DFT results

DFT (r2SCAN) run on Zn-for-Ga or Zn-for-In substitution at the heterointerface of In0.5Ga0.5As on (001)-oriented InP, 1.43 × 10¹⁴ atoms per square centimeter finished: energy of segregation to the interface from within InP = -0.20 eV, energy of segregation to the interface from within In0.5Ga0.5As = 0.04 eV, E(dopant in In0.5Ga0.5As) − E(dopant in InP) = -0.24 eV
hybrid DFT (HSE06) run on K as an interstitial at the interface of SiO2 on Si(110), abrupt model, 1.59×10¹⁴ per cm² (remark: another sort of site lies lower; a nearly equal site gives another shift; a lone dopant may differ; an idealized interface; this method failed its lab check) finished: segregation energy relative to bulk silicon = -5.48 eV
DFT (r2SCAN) run on SiO2/Si(110) abrupt interface with Sb substituted for Si, 1.59 × 10¹⁴ atoms per square centimeter (remark: a nearly equal site gives another shift; an idealized interface; this method failed its lab check) finished: segregation energy relative to bulk silicon = 0.01 eV
DFT (r2SCAN) run on Sb_Si substitutional defect at the C54 TiSi2(010)/Si(001) interface, 1.35 × 10¹⁴ atoms per square centimeter (remark: the contact is strongly strained; the reference site may not be converged; an idealized interface; this method failed its lab check) finished: segregation energy relative to bulk silicon = -0.91 eV, segregation energy from bulk C54-TiSi2 = -0.49 eV, energy cost of moving the dopant from bulk silicon into bulk C54-phase TiSi2 = -0.42 eV